DFT results

DD-PBE0 on HSE06 geometries predicts that a Zr dopant on an Y site adjacent to an Y vacancy in bixbyite Y$_{2}$O$_{3}$ (charge -1, spin 1/2, on the Y site with 6 O at a mean 2.28 Å and the Y site with 6 O at a mean 2.28 Å, about C1 symmetry, nucleus: Y with 6 O at 2.23 to 2.32 Å, 2.3 Å from the atom with the most spin) (remark: this charge is never the stable one; the isotropic part lacks core polarization) has a ⁸⁹Y isotropic hyperfine coupling constant of 6.56 MHz and an anisotropic ⁸⁹Y hyperfine parameter b (A∥ = a + 2b) of -0.42 MHz.